First-principles data

Task: estimate the r²SCAN result for AuHf12Sn3O32 (P1).
Answer: density 9.10 g/cm³, energy above competing phases 68 meV/atom and cohesive energy 6.90 eV/atom

Task: estimate the r²SCAN result for AuPN2 (Fdd2).
Answer: density 9.41 g/cm³ and cohesive energy 3.95 eV/atom